Simulation summary

Formula & Symmetry & System & Theory & Result \\
\hline
Sr3Lu2Si3O12 & Ia-3d & - & hybrid DFT (HSE06) & calculated E$_g$^dir 5.27 eV \\
Al$_2$B$_7$C$_8$N$_3$ & Amm2 & - & DFT (r2SCAN) & net magnetic moment μ 0.00 μB/atom \\
GeTe$_3$O$_8$ & Ia$\bar{3}$ & carriers: electrons & HSE06 with spin-orbit coupling where it matters, over all directions & electron effective mass 1.14 m0 \\
Ti$_{10}$Sn$_2$C$_9$ & P$\bar{3}$m1 & - & DFT (r2SCAN) & E$_{form}$ -0.86 eV per atom \\
TiWMn$_2$Fe$_2$Si$_2$ & I$\bar{4}$2d & - & DFT (r2SCAN) & G 162 GPa; elastic modulus (E) 405 GPa \\
InV$_2$O$_5$ & Cmcm & - & DFT (r2SCAN) & elongation of the Wulff polyhedron 1.1; flatness of the equilibrium crystal shape 1.13; relative area of the most exposed facet family in the Wulff construction 58 %; Wulff-shape surface energy Σγ_hkl A$_{hkl}$/ΣA_hkl 0.93 J m⁻²; E$_f$ of a 5 nm nanoparticle -2.260 eV per atom; equilibrium crystal shape (ECS) sphericity Ψ 0.86 \\
GaB$_6$ & R$\bar{3}$m & - & DFT (r2SCAN) & density ρ 3.30 g/cm^3; formation energy ΔE$_{cp}$ relative to the most competing phases 137 meV/atom; cohesion energy 5.57 eV per atom; electronic density of states at the Fermi level N(E$_F$) 0.12 per eV per atom \\
BaGeN$_2$ & Cmce & - & r2SCAN+rVV10 & density ρ 6.04 g/cm^3; formation energy ΔE$_{cp}$ relative to the most competing phases -93 meV/atom; cohesion energy 4.73 eV per atom \\